First-principles data

| formula | system | functional | quadrupole coupling eQVzz/h of ⁷⁵As [MHz] | net spin on the atom (in its Voronoi cell) [electrons] |
|---|---|---|---|---|
| GaAs | carbon in an interstitial position (C_i), charge +1, spin 1/2, about C2v symmetry, nucleus: As with 1 C at 1.92 Å and 3 Ga at 2.46 to 2.61 Å, 1.92 Å from the atom with the most spin, mean of 2 alike | DD-PBE0 on HSE06 geometries | 82.6 | 0.016 |